With G₀W₀@r²SCAN (with r²SCAN's spin-orbit coupling added), we obtain for Ba3Lu2O6 in I4/mmm a calculated lowest direct energy gap at the G0W0 level including spin–orbit interaction of 4.11 eV and a calculated energy of the minimum direct gap above Eg in G₀W₀ with SO coupling of 0.00 eV.